Computed values

At the r2SCAN level, Al1 N2 Y1(0 1 0) in No. 33 (14.0 Å film) shows an electron affinity of 1.50 eV.
According to PBEsol, Hf4 N1 O1 in No. 14 has an elastic Debye temperature of 389.9 K.